| Compound | Symmetry | Case | Theory | Remark | Computed band gap [eV] |
|---|---|---|---|---|---|
| Na3AsSe4 | P-421c | +1.5% biaxial strain in the (001) plane | DFT (PBEsol) | - | 0.40 |
| ZrSiC2 | P3m1 | - | DFT (PBEsol) | - | 0.57 |
| In4GaBP6 | Cm | on the lattice of In4GaBAs6 | r2SCAN meta-GGA | - | 0.40 |
| Pb4MoWCr2O12 | I4/mmm | - | DFT-LDA | not the ground state | 0.00 |